First-principles data

Crystal, Space group, Case, Functional, Remark, Result
ZnBeGe₂N₄, I4̄, "Li(Be), host decomposition products as atomic reservoirs", r²SCAN with HSE06 band edges, further charges may be stable, formation energy E_f of the defect with charge 0 for a Fermi level at the top of the valence band 2.30 eV; formation energy E_f of the defect with charge -1 for a Fermi level at the top of the valence band 2.95 eV
Na₂PbI₄, Cmmm, "Te(I), Wyckoff site 4g, x = 0.24, y = 0, z = 0, growth conditions minimizing the defect's E_form", r²SCAN+rVV10 with HSE06 band edges, -, formation energy E_f of the defect with charge +2 for a Fermi level at the top of the valence band 1.36 eV; formation energy E_f of the defect with charge +1 for a Fermi level at the top of the valence band 1.28 eV; formation energy E_f of the defect with charge 0 for a Fermi level at the top of the valence band 1.71 eV; formation energy E_f of the defect with charge -1 for a Fermi level at the top of the valence band 2.66 eV